Calculated properties

Task: estimate the r2SCAN result for Ni3RhSc2Si4 [P-4m2, No. 115].
Answer: reflectance (λ = 450 nm) 48 %, reflectance (λ = 550 nm) 47 %, reflectance (λ = 633 nm) 49 % and reflectance (λ = 650 nm) 50 %

Q: What does r2SCAN give for La3MgRh [C2/m, No. 12]?
A: The reflectance (λ = 450 nm) is 52 %, the reflectance (λ = 550 nm) is 56 %, the reflectance (λ = 633 nm) is 61 % and the reflectance (λ = 650 nm) is 62 %.

Q: What does r2SCAN give for AlV [Pmma, No. 51]?
A: The reflectance (λ = 450 nm) is 52 %, the reflectance (λ = 550 nm) is 52 %, the reflectance (λ = 633 nm) is 53 % and the reflectance (λ = 650 nm) is 54 %.

Q: What does r2SCAN+rVV10 give for CaGaNiSr [R3m, No. 160]?
A: The reflectance (λ = 450 nm) is 50 %, the reflectance (λ = 550 nm) is 60 %, the reflectance (λ = 633 nm) is 62 % and the reflectance (λ = 650 nm) is 62 %.

Task: estimate the r2SCAN result for AgAl4Y5 [P4/mmm, No. 123].
Answer: reflectance (λ = 450 nm) 57 %, reflectance (λ = 550 nm) 59 %, reflectance (λ = 633 nm) 60 % and reflectance (λ = 650 nm) 60 %

Q: What does r2SCAN give for S5Sc6Si [C2/m, No. 12]?
A: The reflectance (λ = 450 nm) is 31 %, the reflectance (λ = 550 nm) is 28 %, the reflectance (λ = 633 nm) is 19 % and the reflectance (λ = 650 nm) is 18 %.

Task: estimate the r2SCAN result for Ca4Mg2Sr [Cmmm, No. 65].
Answer: reflectance (λ = 450 nm) 58 %, reflectance (λ = 550 nm) 70 %, reflectance (λ = 633 nm) 77 % and reflectance (λ = 650 nm) 79 %

Task: estimate the r2SCAN result for AgSnTi2 [P4/mmm, No. 123].
Answer: reflectance (λ = 450 nm) 49 %, reflectance (λ = 550 nm) 49 %, reflectance (λ = 633 nm) 50 % and reflectance (λ = 650 nm) 50 %

Task: estimate the r2SCAN result for CrMoNb2 [P4/mmm, No. 123].
Answer: reflectance (λ = 450 nm) 58 %, reflectance (λ = 550 nm) 59 %, reflectance (λ = 633 nm) 58 % and reflectance (λ = 650 nm) 58 %

Task: estimate the r2SCAN result for Au3CdMg2Y3 [Amm2, No. 38].
Answer: reflectance (λ = 450 nm) 55 %, reflectance (λ = 550 nm) 62 %, reflectance (λ = 633 nm) 61 % and reflectance (λ = 650 nm) 59 %

Task: estimate the r2SCAN result for P2PdSc6Se3 [C2/m, No. 12].
Answer: reflectance (λ = 450 nm) 33 %, reflectance (λ = 550 nm) 29 %, reflectance (λ = 633 nm) 27 % and reflectance (λ = 650 nm) 27 %

Q: What does r2SCAN give for Ga5Rh2 [C2/c, No. 15]?
A: The reflectance (λ = 450 nm) is 52 %, the reflectance (λ = 550 nm) is 54 %, the reflectance (λ = 633 nm) is 57 % and the reflectance (λ = 650 nm) is 57 %.